Calculated properties

Within PET-OMat-S (machine-learned potential), SnSi5Ge6 (space group P3m1) is found to have a formation energy per atom of 0.1 eV/atom.

In₂GaN₂As (space group Imm2, no. 44) was studied in PBEsol, where its crystal density equals 6.358 g/cm3, its average nearest-neighbor distance equals 2.163 Å, its length of lattice vector a equals 3.515 Å, its b equals 3.744 Å, its lattice parameter c equals 15.97 Å and its mean distance between the nitrogen site and the 4 closest atoms equals 2.147 Å.

Cs₄F₂ICl (space group P4/mbm, no. 127) was studied in SevenNet-l3i5 (machine-learned potential), where its formation energy per atom equals -2.2 eV/atom.

An ultrathin sheet of HfNBr was studied in SCAN, where its valence band maximum below the vacuum level equals 6.6 eV.